Pt2Se3Te in P3m1 | HISS | density of states N(E) averaged over approximately E_F ± 0.2 eV: 0.125 states/eV per atom
trigonal Nb4CN in P-3m1, #164 | r2SCAN | density of states N(E) averaged over approximately E_F ± 0.2 eV: 0.402 states/eV per atom | isotropically averaged Drude plasma energy: 4.918 eV | in-plane Drude plasma frequency: 4.705 eV | intraband plasma energy for polarisation parallel to the c axis: 5.319 eV | orientationally averaged ρλ figure of merit: 11.59 10⁻¹⁶ Ω m² | ab-plane ρ × λ: 12.44 10⁻¹⁶ Ω m²